Simulation summary

Task: estimate the hybrid DFT (HSE06) result for Yb2O2S (P-3m1) (at 12 GPa) (remark: doubtful: two programs disagree under PBEsol; 4f levels left out).
Answer: calculated band gap 4.35 eV

Q: What does r2SCAN+rVV10 give for Nb2 O6 Sn1 Sr1 (R3m, #160) (at 4 gigapascals)?
A: The D(E) averaged from about 0.2 eV below to about 0.2 eV above E_F is 0.145 states/eV per atom.